Simulation summary

With PBEsol + Boltzmann transport with a constant mean free path, we obtain for Li<sub>4</sub>RhH<sub>5</sub> (space group No. 139) (DFT-r2SCAN optimised crystal structure) (remark: not checked against measurements) a Δρ<sub>⊥</sub>/ρ<sub>0</sub> (orbital, averaged over three axes, Bλ = 100 T·nm) of 0.42 %, a Δρ<sub>⊥</sub>/ρ<sub>0</sub> (orbital, averaged over three axes, Bλ = 1000 T·nm) of 19 %, an orbital LMR at B × MFP = 100 T nm (mean of three axes) of 0.16 % and an orbital LMR at B × MFP = 1000 T nm (mean of three axes) of 4.9 %.
With r2SCAN + Boltzmann transport with a constant mean free path, we obtain for L1₂-ordered Pt<sub>3</sub>Ag (DFT-r2SCAN optimised crystal structure) (remark: not checked against measurements) a Δρ<sub>⊥</sub>/ρ<sub>0</sub> (orbital, averaged over three axes, Bλ = 100 T·nm) of 2.5 %, a Δρ<sub>⊥</sub>/ρ<sub>0</sub> (orbital, averaged over three axes, Bλ = 1000 T·nm) of 54 %, an orbital LMR at B × MFP = 100 T nm (mean of three axes) of 1.2 % and an orbital LMR at B × MFP = 1000 T nm (mean of three axes) of 20 %.